## C40 VSi₂
RPA@r2SCAN results
total-energy difference E − E_P6422: -0.15 meV/atom